First-principles data

| formula | theory | remark | activation barrier from the adsorbed reactant [eV] |
|---|---|---|---|
| EtCp* → cyclo[C(CH2CH3)CCHCHCH]* + H* on Ru(10-15) | rev-vdW-DF2 | this method missed its lab check | 0.51 |